Computed values

MgCd2ZnSe4 [Pm, no. 6], P = 0.5 GPa by DFT-PBEsol (remark: without LO-TO splitting) => highest zone-center phonon 279 cm-1
AgCuHgPbSe4 [I-4] by PET-OMAD-S (machine-learned potential) => formation energy -0.15 eV/atom